Compound, Space group, Case, Method, Remark, Result
HZO (HfZrO4), Pc, "C substitutional on O, on the O site with 2 Hf + 2 Zr neighbours at a mean 2.19 Å, net spin 1 μB at charge -1 and 0 μB at charge -2", HISS, "one charge is never the lowest (negative U); the host also self-traps holes; such barriers missed their lab check, and real ones can be far lower", Marcus barrier for hole capture in charge state -2 1.44 eV
monoclinic ZrO2, P21/c, "interstitial C, net spin 1 μB at charge -1 and 0 μB at charge -2, in a metastable form at charge -1", HSE06, "one charge is never the lowest (negative U); the host also self-traps holes; such barriers missed their lab check, and real ones can be far lower", Marcus barrier for hole capture in charge state -2 1.02 eV
zinc-blende GaP, F-43m, "As on Ga's site, net spin 0 μB at charge 0 and 1 μB at charge -1", HISS, "from an extrapolated curve; such barriers missed their lab check, and real ones can be far lower", "activation barrier for capture of an electron at charge 0, Marcus model 0.07 eV"
silicon (Si), -, "Mn-B pair (Mn_i–B_Si), net spin 5 μB at charge +1 and 4 μB at charge 0", r2SCAN, "such barriers missed their lab check, and real ones can be far lower", "activation barrier for capture of an electron at charge +1, Marcus model 0.45 eV; classical thermal barrier for hole capture from the 1D configuration-coordinate model, starting charge state 0 0.31 eV; Marcus barrier for hole capture in charge state 0 0.36 eV"
cubic diamond (carbon), -, "substitutional N dopant, net spin 1 μB at charge 0 and 0 μB at charge -1", HISS, "such barriers missed their lab check, and real ones can be far lower", "activation barrier for capture of an electron at charge 0, Marcus model 0.21 eV"
cubic yttrium oxide, Ia-3, "Sn substitutional on Y, on the Y site with 6 O neighbours at a mean 2.28 Å, net spin 0 μB at charge -1 and 1 μB at charge -2", r2SCAN, "one charge is never the lowest (negative U); from an extrapolated curve; such barriers missed their lab check, and real ones can be far lower", "activation barrier for capture of an electron at charge -1, Marcus model 0.29 eV"
4H-SiC, P63mc, "F on C's site next to a vacancy of C, on the quasi-cubic site of C and the quasi-cubic site of C, net spin 0 μB at charge +3 and 1 μB at charge +2, in a metastable form at charge +3", r2SCAN, "such barriers missed their lab check, and real ones can be far lower", "activation barrier for capture of an electron at charge +3, Marcus model 1.21 eV; classical thermal barrier for hole capture from the 1D configuration-coordinate model, starting charge state +2 0.00 eV; Marcus barrier for hole capture in charge state +2 0.00 eV"
zinc telluride (ZnTe), -, "Sn substitutional on Zn, net spin 0 μB at charge +2 and 1 μB at charge +1", HSE06, "such barriers missed their lab check, and real ones can be far lower", "activation barrier for capture of an electron at charge +2, Marcus model 1.08 eV; classical thermal barrier for hole capture from the 1D configuration-coordinate model, starting charge state +1 0.18 eV; Marcus barrier for hole capture in charge state +1 0.13 eV"
gallium arsenide (GaAs), -, "vacancy-Sn pair (V_As–Sn_Ga), net spin 0 μB at charge +2 and 1 μB at charge +1", r2SCAN, "one charge is never the lowest (negative U); the carrier changes its orbital on the way; such barriers missed their lab check, and real ones can be far lower", "activation barrier for capture of an electron at charge +2, Marcus model 0.01 eV; classical thermal barrier for hole capture from the 1D configuration-coordinate model, starting charge state +1 0.02 eV; Marcus barrier for hole capture in charge state +1 0.00 eV"
cadmium telluride (CdTe), -, "Re substitutional on Cd, net spin 4 μB at charge +1 and 5 μB at charge 0, in a metastable form at charge +1", HSE06, "such barriers missed their lab check, and real ones can be far lower", "activation barrier for capture of an electron at charge +1, Marcus model 0.26 eV; Marcus barrier for hole capture in charge state 0 0.06 eV"
IGZO (InGaZnO4), P2/m, "O-W pair (O_i–W_In), with its cations ordered, on the In site with 6 O neighbours at a mean 2.19 Å, net spin 0 μB at charge +1 and 1 μB at charge 0, in a metastable form at charge +1", r2SCAN, "one charge would lose its carrier to a band; from an extrapolated curve; such barriers missed their lab check, and real ones can be far lower", "activation barrier for capture of an electron at charge +1, Marcus model 0.29 eV; Marcus barrier for hole capture in charge state 0 0.33 eV"
anatase (titanium dioxide), -, "N substitutional on O, net spin 0 μB at charge +5 and 1 μB at charge +4", HISS, "it has rearranged away from the named sites; one charge is never the lowest (negative U); an unsure charge correction; such barriers missed their lab check, and real ones can be far lower", "activation barrier for capture of an electron at charge +5, Marcus model 0.00 eV"
alpha-quartz silica, P3221, "H-Al pair (H_i–Al_Si), net spin 0 μB at charge 0 and 1 μB at charge -1", DD-r²SCAN, "one charge is never the lowest (negative U); other motions may carry the capture; one vibration describes it poorly; the carrier changes its orbital on the way; from an extrapolated curve; such barriers missed their lab check, and real ones can be far lower", Marcus barrier for hole capture in charge state -1 0.67 eV
hafnon (hafnium silicate), -, "Cu substitutional on Hf, net spin 2 μB at charge -1 and 1 μB at charge -2", r2SCAN, "such barriers missed their lab check, and real ones can be far lower", Marcus barrier for hole capture in charge state -2 0.05 eV
indium phosphide (InP), -, "P self-interstitial, net spin 0 μB at charge +1 and 1 μB at charge 0", HISS, "a lower electronic state was found; other motions may carry the capture; one vibration describes it poorly; from an extrapolated curve; such barriers missed their lab check, and real ones can be far lower", Marcus barrier for hole capture in charge state 0 0.00 eV
θ-alumina, -, "vacancy on the O sublattice, on the O site with 3 Al neighbours at a mean 1.83 Å, net spin 0 μB at charge +2 and 1 μB at charge +1", r2SCAN, "one charge is never the lowest (negative U); one vibration describes it poorly; such barriers missed their lab check, and real ones can be far lower", "activation barrier for capture of an electron at charge +2, Marcus model 0.04 eV; classical thermal barrier for hole capture from the 1D configuration-coordinate model, starting charge state +1 0.02 eV; Marcus barrier for hole capture in charge state +1 0.01 eV"
monoclinic hafnium oxide, P21/c, "vacancy-W pair (V_O–W_Hf), on the O site with 3 Hf neighbours at a mean 2.08 Å, net spin 2 μB at charge 0 and 3 μB at charge -1, in a metastable form at charge 0", r2SCAN, "such barriers missed their lab check, and real ones can be far lower", "activation barrier for capture of an electron at charge 0, Marcus model 0.00 eV"
zinc-blende SiGe, -, "Ag substitutional on Si, an ordered alloy, net spin 2 μB at charge +1 and 1 μB at charge 0", r2SCAN, "the spin is unsure; other motions may carry the capture; such barriers missed their lab check, and real ones can be far lower", "activation barrier for capture of an electron at charge +1, Marcus model 2.25 eV"